Calculated properties

Q: What does r2SCAN on HSE06 geometries give for the point defect Ir_i in GaN (charge 0, spin 1/2, about Cs symmetry, nucleus: Ga with 4 N at 1.91 to 2.06 Å and 1 Ir at 2.43 Å, 2.43 Å from the atom with the most spin, mean of 2 alike) (remark: the sign means little, as η is near 1)?
A: The quadrupole coupling eQVzz/h of ⁶⁹Ga is 26.8 MHz.

Task: estimate the r2SCAN on HSE06 geometries result for the Zn_Ga–H_i center in beta-Ga2O3 (charge +1, spin 1/2, on the Ga site with 4 O at a mean 1.84 Å, about C1 symmetry, nucleus: Ga with 4 O at 1.82 to 1.87 Å, 3.25 Å from the atom with the most spin).
Answer: quadrupole coupling eQVzz/h of ⁶⁹Ga 19.5 MHz and net spin on the atom (in its Voronoi cell) -0.003 electrons